Calculated properties

optPBE-vdW run on Pb3S2Te [C2/m], C2/m order finished: energy relative to the C2/c ordering = -8.204 meV/atom